First-principles data

Calculations on orthorhombic FeNiB2 (Pmc2_1, orthorhombic) (ε_[100] = -1.5%, uniaxial) with GGA-PBE (remark: doubtful) yield a density of states N(E) averaged over approximately E_F ± 0.2 eV of 0.347 states/eV per atom. With MACE-MPA-0 (machine-learned potential), we obtain for Ni3Cu3Sn2 (Amm2) (-0.75% biaxial strain in the (001) plane) a volume of 13.5 Å³ per atom. Calculations on trigonal Ga5AlP6 (P31m, trigonal) with GGA-PBE (remark: doubtful: it includes the strain energy of another functional's geometry) yield an E_form of -0.43 eV/atom. Calculations on trigonal VTaNbC3 (P-3m1, trigonal) (P-3m1-type order, 0% pairs of dissimilar atoms) with rSCAN (remark: doubtful: it includes the strain energy of another functional's geometry) yield a total energy with respect to the P3m1-ordered phase of 9.534 meV/atom.